Simulation summary

LiMn2Ge in Cmcm, #63, transition: Néel | PBE linear response, mean field | mean-field Néel temperature T_N from linear-response theory: 969 K